Relaxed structures from a DFT study of Mo on Si's site at the C core of the basal 90° Shockley partial in SiC (P63mc)

They can include metastable forms and reference structures, such as a clean host or a free molecule. Learned potentials proposed many of the starting structures, and made any amorphous part.

The defect in the dipole's cell (C448MoSi447, charge +2), relaxed in r2SCAN:
896
Lattice="19.5527 -20.1928 -1.5565 17.7566 20.1928 1.5522 0 0 12.3107" pbc="T T T"
Si 9.004 -2.411 -0.181
C 8.894 -5.499 -0.052
C 17.575 -17.965 -0.022
Si 19.366 -17.339 -0.02
C 19.451 -15.447 -0.018
Si 15.938 -14.795 -0.016
Si 21.238 -14.818 -0.019
C 15.969 -12.907 -0.014
C 21.281 -12.917 -0.017
Si 14.206 -12.279 -0.013
Si 19.51 -12.285 -0.015
Si 24.847 -12.3 -0.02
C 14.206 -10.408 -0.012
C 19.521 -10.395 -0.012
C 24.864 -10.392 -0.014
Si 12.432 -9.8 -0.013
Si 17.743 -9.767 -0.011
Si 23.082 -9.751 -0.013
Si 28.432 -9.758 -0.015
C 12.418 -7.929 -0.017
C 17.723 -7.874 -0.007
C 23.076 -7.841 -0.009
C 28.443 -7.83 -0.009
Si 8.885 -7.355 -0.029
Si 14.177 -7.294 -0.009
Si 19.491 -7.241 -0.007
Si 24.858 -7.197 -0.008
Si 30.236 -7.207 -0.018
C 14.138 -5.417 -0.004
C 19.439 -5.35 -0.004
C 24.831 -5.284 -0.003
C 30.262 -5.288 -0.023
Si 10.658 -4.911 -0.015
Si 5.416 -4.802 -0.026
Si 15.88 -4.753 -0.001
Si 21.202 -4.706 -0.006
Si 32.084 -4.692 -0.015
Si 26.62 -4.623 0.029
C 10.674 -3.083 -0.006
C 5.505 -2.912 -0.026
C 15.776 -2.86 0.008
C 21.088 -2.81 -0.008
C 32.164 -2.785 -0.022
Si 13.99 -2.262 0.012
Si 3.79 -2.233 -0.01
Si 19.266 -2.199 0
Si 24.648 -2.123 0.012
Si 30.377 -2.115 -0.032
C 13.747 -0.373 0.043
C 3.996 -0.334 0.012
C 19.054 -0.313 0.004
C 36.006 -0.303 -0.014
C 26.567 -2.685 0.086
Si 11.922 0.205 0.083
Si 27.181 0.544 0.352
Mo 8.936 0.226 1.199
C 8.117 -2.979 1.413
Si 25.066 0.538 1.42
C 20.227 -17.976 1.521
Si 22.032 -17.354 1.523
C 22.114 -15.46 1.521
C 16.803 -15.433 1.521
Si 18.581 -14.806 1.52
Si 23.911 -14.839 1.519
C 13.324 -12.886 1.526
C 18.622 -12.912 1.523
C 23.95 -12.93 1.521
Si 16.856 -12.282 1.524
Si 22.174 -12.289 1.522
C 11.549 -10.416 1.527
C 16.861 -10.4 1.527
C 22.19 -10.39 1.526
C 27.539 -10.403 1.524
Si 9.773 -9.813 1.525
Si 15.086 -9.782 1.528
Si 20.407 -9.76 1.527
Si 25.759 -9.749 1.525
C 9.768 -7.948 1.514
C 15.067 -7.9 1.53
C 20.392 -7.86 1.531
C 25.762 -7.828 1.529
Si 11.538 -7.347 1.528
Si 16.827 -7.26 1.532
Si 22.167 -7.224 1.53
Si 27.55 -7.188 1.534
C 11.524 -5.49 1.531
C 6.273 -5.44 1.511
C 16.776 -5.374 1.537
C 22.12 -5.328 1.533
C 27.558 -5.267 1.545
Si 8.045 -4.866 1.472
Si 13.255 -4.808 1.536
Si 18.529 -4.727 1.536
Si 23.892 -4.677 1.534
Si 29.385 -4.66 1.53
C 2.901 -2.86 1.528
C 13.182 -2.917 1.55
C 18.413 -2.833 1.539
C 23.778 -2.78 1.535
C 29.454 -2.759 1.53
Si 11.41 -2.364 1.536
Si 6.409 -2.299 1.495
Si 16.61 -2.22 1.548
Si 21.939 -2.176 1.535
Si 33.118 -2.177 1.522
C 6.685 -0.428 1.518
C 1.346 -0.312 1.537
C 21.696 -0.292 1.533
C 33.353 -0.282 1.499
Si 3.15 0.312 1.542
Si 19.891 0.33 1.544
Si 35.161 0.338 1.518
Si 29.929 0.401 1.514
C 3.345 2.203 1.534
C 8.85 2.193 1.478
C 19.722 2.221 1.546
Si 10.746 2.742 1.54
Si 5.16 2.818 1.527
Si 21.464 2.869 1.543
Si 31.858 2.897 1.538
C 10.664 4.646 1.541
C 5.239 4.712 1.53
C 16.06 4.708 1.547
C 21.392 4.751 1.546
C 31.919 4.778 1.539
Si 7.041 5.329 1.519
Si 12.46 5.308 1.546
Si 17.832 5.355 1.545
Si 28.424 5.458 1.546
C 7.073 7.241 1.531
C 12.436 7.22 1.544
C 17.794 7.25 1.544
C 23.116 7.284 1.547
C 28.424 7.319 1.542
Si 10.651 7.857 1.541
Si 16.009 7.869 1.545
Si 21.339 7.89 1.545
Si 26.649 7.915 1.548
C 10.657 9.773 1.543
C 16.006 9.764 1.544
C 21.329 9.769 1.542
C 26.643 9.774 1.54
Si 14.229 10.401 1.544
Si 19.558 10.399 1.542
Si 24.867 10.384 1.54
C 14.253 12.309 1.545
C 19.576 12.291 1.541
C 24.868 12.253 1.534
Si 16.043 12.93 1.543
Si 21.351 12.904 1.538
C 16.1 14.826 1.544
C 21.397 14.789 1.536
Si 17.897 15.452 1.542
C 18.009 17.35 1.545
Si 16.258 17.994 1.544
Si 27.659 -2.103 1.599
C 11.084 -0.498 1.595
C 16.38 -0.334 1.565
Si 14.551 0.278 1.591
C 14.37 2.17 1.56
C 30.082 2.288 1.553
C 24.912 2.383 1.552
Si 16.146 2.819 1.553
Si 26.661 2.997 1.597
C 26.662 4.846 1.571
Si 23.142 5.407 1.551
C 28.154 -0.243 1.714
C 8.855 -0.607 2.879
Si 8.887 -7.349 3.049
C 8.893 -5.484 3.032
C 5.533 -2.903 3.047
Si 8.917 -2.47 3.001
Si 24.682 -2.124 3.045
C 30.8 -0.251 3.013
C 24.408 -0.239 3.004
Si 32.56 0.366 3.049
Si 7.888 2.785 3.045
C 17.57 -17.964 3.057
Si 19.362 -17.337 3.057
C 19.448 -15.446 3.059
Si 15.947 -14.782 3.062
Si 21.235 -14.816 3.058
C 15.976 -12.9 3.064
C 21.279 -12.916 3.06
Si 14.208 -12.281 3.067
Si 19.508 -12.285 3.062
Si 24.848 -12.3 3.059
C 14.208 -10.41 3.068
C 19.52 -10.394 3.066
C 24.865 -10.391 3.064
Si 12.435 -9.805 3.067
Si 17.742 -9.768 3.067
Si 23.082 -9.751 3.065
Si 28.433 -9.756 3.066
C 12.423 -7.939 3.065
C 17.722 -7.875 3.07
C 23.077 -7.841 3.068
C 28.443 -7.828 3.074
Si 14.179 -7.295 3.069
Si 19.49 -7.242 3.07
Si 24.858 -7.198 3.068
Si 30.236 -7.207 3.075
C 14.14 -5.417 3.073
C 19.437 -5.352 3.074
C 24.833 -5.287 3.069
C 30.264 -5.289 3.082
Si 10.654 -4.889 3.067
Si 5.428 -4.797 3.054
Si 15.879 -4.752 3.077
Si 21.2 -4.708 3.072
Si 32.09 -4.699 3.07
Si 26.622 -4.625 3.074
C 10.651 -3.018 3.087
C 15.772 -2.857 3.085
C 21.082 -2.814 3.073
C 32.181 -2.801 3.073
C 26.573 -2.688 3.074
Si 13.981 -2.26 3.096
Si 3.809 -2.233 3.059
Si 19.264 -2.2 3.078
Si 30.409 -2.121 3.067
C 13.669 -0.377 3.143
C 4.023 -0.334 3.067
C 19.045 -0.315 3.077
C 36.002 -0.301 3.066
Si 0.506 0.325 3.079
Si 5.843 0.269 3.061
Si 17.24 0.31 3.091
Si 22.546 0.364 3.053
C 11.635 2.097 3.101
C 6.061 2.162 3.055
C 17.064 2.202 3.088
C 22.352 2.248 3.083
C 32.705 2.255 3.071
C 27.524 2.374 3.144
Si 13.442 2.772 3.099
Si 18.82 2.844 3.083
Si 24.066 2.934 3.102
Si 34.483 2.873 3.069
Si 29.276 3 3.087
C 7.938 4.678 3.054
C 13.364 4.671 3.087
C 18.736 4.73 3.083
C 24.028 4.801 3.1
C 29.297 4.848 3.08
Si 9.751 5.29 3.08
Si 15.15 5.331 3.086
Si 20.495 5.376 3.084
Si 25.779 5.447 3.105
Si 31.068 5.435 3.078
C 9.755 7.212 3.08
C 15.117 7.235 3.084
C 20.46 7.264 3.083
C 25.768 7.311 3.09
Si 7.974 7.872 3.075
Si 13.33 7.859 3.084
Si 18.68 7.88 3.082
Si 23.991 7.906 3.085
Si 29.309 7.915 3.081
C 13.331 9.766 3.083
C 18.673 9.768 3.081
C 23.984 9.772 3.079
Si 11.553 10.42 3.082
Si 16.899 10.4 3.082
Si 22.213 10.395 3.08
C 11.57 12.344 3.084
C 16.922 12.299 3.081
C 22.224 12.279 3.077
Si 18.704 12.921 3.08
Si 23.997 12.875 3.072
Si 13.369 12.95 3.082
C 18.761 14.813 3.08
C 13.414 14.852 3.082
Si 20.547 15.435 3.077
Si 15.226 15.467 3.082
C 15.33 17.367 3.081
Si 18.917 17.983 3.083
Si 11.766 0.187 3.199
Si 27.862 0.569 3.427
C 8.085 -3.028 4.544
Si 8.427 0.257 4.473
Si 29.981 0.54 4.484
C 8.792 2.111 4.546
C 20.226 -17.976 4.593
Si 22.03 -17.352 4.594
C 22.112 -15.459 4.594
C 16.801 -15.435 4.599
Si 18.58 -14.806 4.599
Si 23.909 -14.838 4.592
C 13.322 -12.893 4.605
C 18.621 -12.912 4.601
C 23.948 -12.93 4.596
Si 16.855 -12.282 4.604
Si 22.173 -12.288 4.599
C 11.551 -10.417 4.606
C 16.86 -10.4 4.606
C 22.189 -10.389 4.603
C 27.538 -10.403 4.602
Si 9.774 -9.815 4.6
Si 15.086 -9.78 4.607
Si 20.408 -9.758 4.605
Si 25.759 -9.748 4.603
C 9.77 -7.952 4.589
C 15.066 -7.897 4.609
C 20.394 -7.858 4.608
C 25.761 -7.826 4.608
Si 11.539 -7.345 4.601
Si 16.827 -7.26 4.61
Si 22.17 -7.221 4.608
Si 27.545 -7.179 4.612
C 6.266 -5.456 4.591
C 11.525 -5.486 4.604
C 16.776 -5.374 4.614
C 22.127 -5.323 4.61
C 27.536 -5.243 4.623
Si 8.034 -4.889 4.58
Si 13.262 -4.814 4.617
Si 18.529 -4.728 4.614
Si 23.904 -4.67 4.608
Si 29.34 -4.61 4.607
C 2.909 -2.855 4.601
C 13.201 -2.93 4.634
C 18.413 -2.834 4.617
C 23.812 -2.764 4.6
C 29.337 -2.633 4.602
Si 6.41 -2.294 4.591
Si 16.613 -2.221 4.623
Si 21.951 -2.174 4.606
Si 33.129 -2.177 4.603
C 6.653 -0.388 4.62
C 1.377 -0.313 4.618
C 16.397 -0.334 4.627
C 21.698 -0.292 4.586
C 33.356 -0.283 4.599
Si 3.204 0.306 4.631
Si 14.583 0.281 4.645
Si 19.889 0.33 4.607
Si 35.16 0.339 4.606
Si 25.113 0.394 4.596
C 3.365 2.196 4.618
C 14.388 2.174 4.631
C 19.717 2.22 4.621
C 24.955 2.286 4.631
C 30.134 2.386 4.618
Si 10.685 2.698 4.623
Si 5.188 2.796 4.62
Si 16.155 2.822 4.626
Si 21.458 2.869 4.619
Si 31.89 2.938 4.613
C 10.651 4.624 4.621
C 5.248 4.699 4.614
C 16.065 4.711 4.624
C 21.39 4.752 4.622
C 26.66 4.833 4.646
C 31.937 4.805 4.615
Si 7.049 5.322 4.609
Si 12.45 5.298 4.625
Si 17.835 5.357 4.622
Si 23.136 5.419 4.627
Si 28.423 5.448 4.629
C 7.074 7.238 4.613
C 12.433 7.216 4.622
C 17.796 7.252 4.621
C 23.113 7.291 4.624
C 28.424 7.313 4.622
Si 10.652 7.859 4.62
Si 16.011 7.87 4.621
Si 21.337 7.893 4.621
Si 26.65 7.913 4.626
C 10.657 9.775 4.62
C 16.007 9.766 4.62
C 21.328 9.771 4.618
C 26.643 9.772 4.617
Si 14.23 10.404 4.621
Si 19.558 10.401 4.619
Si 24.868 10.385 4.617
C 14.253 12.312 4.621
C 19.578 12.293 4.618
C 24.87 12.257 4.611
Si 16.044 12.931 4.62
Si 21.354 12.907 4.616
C 16.1 14.827 4.62
C 21.405 14.794 4.613
Si 17.897 15.453 4.619
C 18.01 17.353 4.621
Si 16.257 17.995 4.621
Si 11.44 -2.394 4.66
Si 27.385 -2.074 4.667
Si 26.664 2.978 4.671
C 26.893 -0.235 4.78
C 11.021 -0.56 4.88
C 9.51 -0.565 5.651
Si 8.992 -2.401 6.026
C 17.573 -17.965 6.131
Si 19.363 -17.338 6.132
C 19.449 -15.447 6.136
Si 15.938 -14.795 6.139
Si 21.235 -14.816 6.134
C 15.969 -12.907 6.141
C 21.28 -12.916 6.137
Si 14.206 -12.279 6.143
Si 19.509 -12.285 6.14
Si 24.848 -12.3 6.134
C 14.207 -10.408 6.144
C 19.52 -10.394 6.143
C 24.864 -10.391 6.14
Si 12.432 -9.801 6.146
Si 17.743 -9.766 6.145
Si 23.082 -9.751 6.142
Si 28.433 -9.756 6.141
C 12.419 -7.931 6.146
C 17.723 -7.874 6.148
C 23.076 -7.841 6.146
C 28.443 -7.828 6.146
Si 8.889 -7.366 6.128
Si 19.491 -7.241 6.148
Si 24.858 -7.197 6.147
Si 30.236 -7.207 6.138
C 8.901 -5.518 6.109
C 30.263 -5.288 6.133
Si 5.418 -4.808 6.128
Si 21.203 -4.706 6.149
Si 32.084 -4.692 6.14
C 5.51 -2.915 6.118
C 21.088 -2.81 6.147
C 32.164 -2.785 6.133
Si 3.804 -2.234 6.146
Si 30.377 -2.116 6.123
C 24.25 -0.26 6.107
C 36.012 -0.303 6.136
C 30.641 -0.221 6.077
Si 0.505 0.326 6.146
Si 22.49 0.357 6.135
Si 32.501 0.373 6.119
C 32.694 2.256 6.149
Si 7.946 2.749 6.127
Si 34.479 2.87 6.149
C 7.952 4.66 6.141
Si 14.178 -7.293 6.15
C 14.14 -5.415 6.158
C 19.439 -5.35 6.151
C 24.83 -5.284 6.152
Si 10.657 -4.907 6.152
Si 15.883 -4.754 6.157
Si 26.62 -4.622 6.184
C 10.667 -3.075 6.174
C 15.784 -2.861 6.166
C 26.566 -2.684 6.241
Si 14.004 -2.261 6.175
Si 19.267 -2.199 6.154
Si 24.647 -2.122 6.168
C 13.791 -0.372 6.196
C 4.077 -0.34 6.191
C 19.054 -0.313 6.156
Si 5.949 0.251 6.238
Si 17.237 0.31 6.17
C 6.098 2.148 6.17
C 11.685 2.117 6.159
C 17.062 2.202 6.168
C 22.344 2.248 6.155
C 27.512 2.355 6.221
Si 13.464 2.794 6.165
Si 18.82 2.842 6.163
Si 24.062 2.937 6.153
Si 29.267 2.952 6.173
C 13.378 4.686 6.163
C 18.736 4.729 6.162
C 24.025 4.803 6.159
C 29.291 4.819 6.166
Si 9.757 5.292 6.157
Si 15.157 5.339 6.162
Si 20.496 5.375 6.162
Si 25.779 5.445 6.178
Si 31.062 5.425 6.157
C 9.756 7.216 6.157
C 15.121 7.24 6.16
C 20.461 7.264 6.16
C 25.767 7.309 6.167
Si 7.975 7.874 6.153
Si 13.333 7.861 6.159
Si 18.681 7.88 6.16
Si 23.991 7.905 6.162
Si 29.31 7.916 6.159
C 13.333 9.766 6.159
C 18.673 9.768 6.158
C 23.983 9.771 6.156
Si 11.556 10.416 6.16
Si 16.899 10.4 6.159
Si 22.211 10.393 6.157
C 11.576 12.333 6.162
C 16.922 12.3 6.159
C 22.221 12.274 6.154
Si 13.372 12.948 6.162
Si 18.704 12.922 6.157
Si 23.993 12.867 6.15
C 13.42 14.849 6.163
C 18.762 14.814 6.156
Si 20.549 15.437 6.153
Si 15.229 15.466 6.16
C 15.337 17.365 6.16
Si 18.925 17.983 6.158
Si 12.003 0.222 6.251
Si 27.18 0.544 6.509
Si 9.442 0.206 7.422
C 8.078 -3.041 7.544
Si 8.035 -4.89 7.625
Si 25.066 0.537 7.574
C 8.969 2.099 7.597
C 20.222 -17.977 7.671
Si 22.025 -17.352 7.668
C 22.111 -15.458 7.672
C 16.803 -15.434 7.676
Si 18.581 -14.806 7.675
Si 23.907 -14.836 7.665
C 13.325 -12.887 7.682
C 18.622 -12.912 7.678
C 23.948 -12.929 7.672
Si 16.856 -12.282 7.679
Si 22.173 -12.288 7.676
C 11.55 -10.418 7.684
C 16.861 -10.401 7.682
C 22.189 -10.389 7.681
C 27.539 -10.403 7.679
Si 9.774 -9.814 7.682
Si 15.087 -9.782 7.684
Si 20.407 -9.759 7.682
Si 25.759 -9.749 7.68
C 9.77 -7.951 7.673
C 15.068 -7.9 7.686
C 20.392 -7.86 7.686
C 25.763 -7.828 7.685
Si 11.537 -7.339 7.689
Si 16.828 -7.26 7.688
Si 22.167 -7.224 7.686
Si 27.55 -7.188 7.689
C 6.261 -5.456 7.668
C 11.52 -5.478 7.697
C 16.779 -5.375 7.693
C 22.12 -5.328 7.688
C 27.558 -5.267 7.7
Si 13.252 -4.798 7.695
Si 18.532 -4.728 7.691
Si 23.892 -4.677 7.689
Si 29.385 -4.66 7.686
C 2.897 -2.866 7.677
C 13.181 -2.906 7.711
C 18.419 -2.834 7.695
C 23.778 -2.78 7.691
C 29.454 -2.759 7.685
Si 6.382 -2.359 7.671
Si 11.415 -2.323 7.704
Si 16.619 -2.22 7.705
Si 21.939 -2.176 7.69
Si 33.118 -2.177 7.676
C 1.349 -0.314 7.683
C 16.397 -0.334 7.721
C 21.694 -0.292 7.688
C 33.353 -0.282 7.652
Si 3.155 0.309 7.691
Si 14.58 0.282 7.75
Si 19.889 0.329 7.699
Si 35.16 0.338 7.668
Si 29.928 0.401 7.67
C 3.347 2.2 7.687
C 14.379 2.175 7.717
C 19.72 2.221 7.701
C 30.081 2.288 7.708
C 24.912 2.383 7.707
Si 5.171 2.807 7.683
Si 10.754 2.763 7.69
Si 16.151 2.822 7.709
Si 21.463 2.869 7.698
Si 31.858 2.896 7.693
C 5.242 4.706 7.684
C 10.685 4.663 7.696
C 16.064 4.712 7.703
C 21.392 4.751 7.701
C 26.662 4.846 7.726
C 31.919 4.778 7.694
Si 7.047 5.322 7.672
Si 12.468 5.319 7.702
Si 17.834 5.357 7.701
Si 23.142 5.407 7.706
Si 28.424 5.458 7.701
C 7.073 7.239 7.687
C 12.441 7.228 7.7
C 17.796 7.252 7.699
C 23.116 7.284 7.702
C 28.424 7.319 7.697
Si 10.654 7.859 7.697
Si 16.011 7.871 7.7
Si 21.339 7.89 7.699
Si 26.649 7.914 7.703
C 10.657 9.775 7.699
C 16.007 9.766 7.699
C 21.329 9.767 7.696
C 26.644 9.774 7.695
Si 14.23 10.403 7.699
Si 19.558 10.398 7.697
Si 24.867 10.382 7.695
C 14.254 12.31 7.7
C 19.575 12.29 7.696
C 24.868 12.251 7.689
Si 16.044 12.93 7.698
Si 21.351 12.902 7.693
C 16.101 14.826 7.698
C 21.398 14.787 7.69
Si 17.898 15.452 7.695
C 18.012 17.35 7.695
Si 16.261 17.994 7.696
Si 27.659 -2.103 7.754
C 11.186 -0.428 7.782
Si 26.661 2.996 7.753
C 6.761 -0.52 7.877
C 28.154 -0.242 7.871
C 8.275 -0.536 8.628
Si 8.816 -2.366 9.081
Si 7.928 2.729 9.136
C 17.57 -17.965 9.212
Si 19.362 -17.338 9.212
C 19.448 -15.447 9.214
Si 15.948 -14.783 9.217
Si 21.235 -14.816 9.212
C 15.976 -12.9 9.219
C 21.279 -12.916 9.215
Si 14.208 -12.281 9.222
Si 19.508 -12.285 9.218
Si 24.848 -12.301 9.211
C 14.208 -10.41 9.223
C 19.52 -10.395 9.221
C 24.865 -10.393 9.218
Si 12.435 -9.804 9.222
Si 17.742 -9.768 9.223
Si 23.082 -9.752 9.22
Si 28.433 -9.757 9.221
C 12.424 -7.937 9.22
C 17.723 -7.876 9.226
C 23.077 -7.841 9.224
C 28.443 -7.829 9.229
Si 8.886 -7.349 9.206
Si 14.18 -7.293 9.223
Si 19.491 -7.242 9.226
Si 24.858 -7.198 9.224
Si 30.236 -7.207 9.23
C 8.884 -5.488 9.186
C 14.143 -5.416 9.226
C 19.438 -5.352 9.23
C 24.833 -5.287 9.225
C 30.264 -5.289 9.237
Si 5.412 -4.817 9.214
Si 10.626 -4.848 9.213
Si 15.882 -4.752 9.232
Si 21.201 -4.708 9.228
Si 32.09 -4.699 9.226
Si 26.622 -4.625 9.229
C 10.581 -2.953 9.224
C 5.5 -2.937 9.215
C 15.781 -2.858 9.241
C 21.084 -2.814 9.23
C 32.182 -2.801 9.228
C 26.573 -2.688 9.229
Si 3.787 -2.245 9.217
Si 19.266 -2.2 9.235
Si 24.682 -2.124 9.2
Si 30.409 -2.121 9.222
C 3.968 -0.344 9.232
C 19.048 -0.315 9.236
C 30.801 -0.251 9.168
C 35.996 -0.302 9.216
C 24.408 -0.239 9.159
Si 0.495 0.325 9.224
Si 22.546 0.363 9.208
Si 32.561 0.366 9.204
C 6.057 2.141 9.204
C 17.065 2.203 9.246
C 22.351 2.248 9.238
C 32.705 2.255 9.226
Si 18.82 2.844 9.24
Si 34.483 2.872 9.224
Si 29.276 2.999 9.242
C 7.946 4.649 9.19
C 13.372 4.68 9.243
C 18.737 4.73 9.239
C 29.297 4.847 9.235
Si 9.753 5.285 9.227
Si 15.154 5.336 9.243
Si 20.496 5.376 9.239
Si 31.069 5.435 9.234
C 9.754 7.211 9.235
C 15.119 7.238 9.239
C 20.461 7.264 9.238
C 25.768 7.31 9.246
Si 7.975 7.873 9.227
Si 13.332 7.861 9.24
Si 18.68 7.88 9.238
Si 23.991 7.905 9.241
Si 29.31 7.914 9.237
C 13.331 9.767 9.239
C 18.672 9.767 9.236
C 23.983 9.77 9.235
Si 11.554 10.42 9.238
Si 16.899 10.4 9.237
Si 22.211 10.392 9.235
C 11.57 12.344 9.24
C 16.921 12.299 9.237
C 22.219 12.272 9.232
Si 18.702 12.92 9.235
Si 23.992 12.867 9.227
Si 13.369 12.95 9.238
C 18.759 14.811 9.234
C 13.415 14.852 9.237
Si 20.544 15.43 9.23
Si 15.226 15.466 9.236
C 15.33 17.367 9.234
Si 18.917 17.981 9.234
Si 13.995 -2.256 9.251
C 13.716 -0.372 9.308
Si 5.759 0.248 9.253
Si 17.244 0.311 9.252
C 11.659 2.114 9.262
C 27.524 2.374 9.299
Si 13.451 2.783 9.258
Si 24.065 2.934 9.257
C 24.027 4.801 9.255
Si 25.779 5.447 9.26
Si 11.854 0.212 9.358
Si 27.863 0.568 9.583
Si 8.322 0.208 10.429
Si 29.981 0.54 10.639
C 20.224 -17.976 10.75
Si 22.026 -17.351 10.748
C 22.113 -15.458 10.749
Si 23.908 -14.835 10.744
C 23.949 -12.929 10.75
C 9.768 -7.948 10.746
Si 11.535 -7.336 10.748
C 6.26 -5.46 10.75
C 11.518 -5.473 10.743
Si 8.023 -4.875 10.717
C 8.056 -3.01 10.668
Si 6.374 -2.295 10.749
C 21.699 -0.293 10.743
C 8.774 2.082 10.684
Si 5.168 2.809 10.748
Si 7.047 5.316 10.737
C 16.802 -15.436 10.755
Si 18.581 -14.808 10.755
C 13.321 -12.893 10.761
C 18.622 -12.913 10.757
Si 16.856 -12.282 10.759
Si 22.173 -12.289 10.754
C 11.549 -10.416 10.76
C 16.861 -10.4 10.762
C 22.19 -10.39 10.758
C 27.538 -10.406 10.756
Si 9.774 -9.812 10.757
Si 15.087 -9.78 10.761
Si 20.408 -9.759 10.76
Si 25.759 -9.749 10.758
C 15.067 -7.898 10.763
C 20.394 -7.858 10.764
C 25.761 -7.827 10.763
Si 16.828 -7.26 10.765
Si 22.17 -7.221 10.763
Si 27.545 -7.18 10.768
C 16.777 -5.374 10.77
C 22.127 -5.323 10.766
C 27.536 -5.244 10.779
Si 13.26 -4.813 10.765
Si 18.53 -4.728 10.77
Si 23.904 -4.67 10.763
Si 29.34 -4.61 10.762
C 2.895 -2.862 10.76
C 13.198 -2.933 10.774
C 18.415 -2.834 10.774
C 23.812 -2.764 10.756
C 29.337 -2.633 10.758
Si 11.437 -2.393 10.783
Si 16.615 -2.22 10.781
Si 21.951 -2.174 10.762
Si 33.129 -2.178 10.758
Si 27.385 -2.074 10.822
C 6.572 -0.395 10.792
C 1.34 -0.314 10.77
C 16.4 -0.334 10.793
C 33.356 -0.284 10.755
Si 3.144 0.308 10.774
Si 14.588 0.283 10.815
Si 19.89 0.33 10.766
Si 35.159 0.338 10.761
Si 25.114 0.394 10.75
C 3.346 2.199 10.763
C 14.388 2.175 10.793
C 19.717 2.221 10.777
C 24.955 2.286 10.786
C 30.135 2.386 10.773
Si 10.672 2.688 10.767
Si 16.155 2.823 10.786
Si 21.458 2.869 10.775
Si 31.891 2.937 10.769
Si 26.664 2.977 10.826
C 10.645 4.618 10.774
C 5.241 4.706 10.757
C 16.065 4.712 10.781
C 21.39 4.752 10.778
C 26.66 4.833 10.802
C 31.937 4.805 10.771
Si 12.447 5.295 10.777
Si 17.835 5.357 10.779
Si 23.136 5.418 10.783
Si 28.423 5.447 10.784
C 7.074 7.234 10.761
C 12.431 7.214 10.777
C 17.796 7.252 10.777
C 23.113 7.291 10.78
C 28.424 7.312 10.778
Si 10.65 7.857 10.773
Si 16.011 7.87 10.778
Si 21.337 7.892 10.777
Si 26.65 7.913 10.782
C 10.657 9.774 10.776
C 16.007 9.765 10.777
C 21.327 9.769 10.774
C 26.643 9.772 10.774
Si 14.23 10.404 10.777
Si 19.557 10.398 10.775
Si 24.868 10.384 10.772
C 14.253 12.312 10.777
C 19.573 12.289 10.774
C 24.869 12.254 10.767
Si 16.043 12.93 10.776
Si 21.348 12.899 10.771
C 16.099 14.826 10.775
C 21.392 14.782 10.769
Si 17.896 15.452 10.773
C 18.008 17.351 10.773
Si 16.255 17.994 10.774
C 26.893 -0.235 10.935
C 11.032 -0.565 10.963
C 9.531 -0.606 11.575
C 30.642 -0.221 12.233
Si 7.874 2.77 12.221
C 24.251 -0.26 12.262
Si 0.496 0.326 12.308
Si 5.823 0.278 12.316
Si 17.237 0.31 12.331
Si 22.491 0.357 12.291
Si 32.502 0.372 12.276
C 11.655 2.104 12.318
C 6.045 2.169 12.298
C 17.063 2.202 12.326
C 22.345 2.248 12.311
C 32.696 2.255 12.305
Si 13.451 2.783 12.322
Si 18.82 2.842 12.32
Si 24.062 2.937 12.309
Si 34.48 2.869 12.305
Si 29.268 2.952 12.328
C 7.937 4.669 12.283
C 13.368 4.678 12.318
C 18.736 4.729 12.318
C 24.026 4.802 12.315
C 29.291 4.819 12.321
Si 9.749 5.287 12.304
Si 15.152 5.334 12.317
Si 20.496 5.375 12.318
Si 25.779 5.445 12.334
Si 31.062 5.425 12.312
C 9.753 7.211 12.312
C 15.118 7.236 12.316
C 20.461 7.263 12.317
C 25.767 7.309 12.322
Si 7.974 7.871 12.304
Si 13.33 7.857 12.314
Si 18.68 7.879 12.316
Si 23.991 7.905 12.318
Si 29.309 7.916 12.314
C 13.332 9.763 12.315
C 18.672 9.767 12.315
C 23.983 9.771 12.313
Si 11.555 10.414 12.315
Si 16.898 10.399 12.315
Si 22.211 10.392 12.313
C 11.576 12.332 12.318
C 16.921 12.299 12.315
C 22.219 12.273 12.31
Si 13.371 12.947 12.317
Si 18.702 12.92 12.313
Si 23.992 12.866 12.306
C 13.42 14.848 12.319
C 18.758 14.812 12.312
Si 20.543 15.432 12.309
Si 15.229 15.465 12.315
C 15.337 17.365 12.316
Si 18.913 17.981 12.315
C 27.512 2.355 12.376
